* Rb2RhF6 [P-3m1], K substituting for Rb, 1 in 6: r2SCAN+D3(BJ) computed largest eigenvalue gap in the neighborhood of the Fermi level 2.102 eV, computed HOMO-LUMO energy gap ΔEHL 0.371 eV
* fergusonite NbLaO₄, Ga_{Nb} defect, 1 in 4: r²SCAN total spin moment ms of the cell 2 μ_B, maximum atom-resolved spin moment 0.698 μ_B
* Mg₅Zn₂In intermetallic [Fmmm, no. 69], Zn_{In}[0] defect, 32-atom cell: HSE density of states within about 0.4 eV of the Fermi energy 0.331 states/eV per atom
* Ni₂SnSb (nickel tin antimonide) [P-6m2, no. 187], V_{Ni}[0] defect, 32-atom cell: optB86b-vdW density of states within about 0.4 eV of the Fermi energy 0.505 states/eV per atom
* CdZn3S3Te [Cm], (010) surface, 5.9 Å film: GGA-PBEsol E_vac − E_CBM 3.60 eV
* HgZn₃S₄ (mercury zinc sulfide) [Pm, no. 6], S_{Hg}[0] defect (site 2 of 2), 32-atom cell: r2SCAN0 computed largest eigenvalue gap in the neighborhood of the Fermi level 2.163 eV, computed HOMO-LUMO energy gap ΔEHL 2.163 eV
* BaNiO₃ (barium nickel oxide) [P6₃mc, no. 186], W_{Ni} defect, 1 in 6: PBEsol+U total spin moment ms of the cell 2.001 μ_B, maximum atom-resolved spin moment 1.673 μ_B
* YbNi₄P₂ (ytterbium nickel phosphide) [P4₂/mnm, no. 136], (001) slab, 8.8 Å film: r2SCAN+rVV10 density of states within about 0.2 eV of the Fermi energy 1.096 states/eV per atom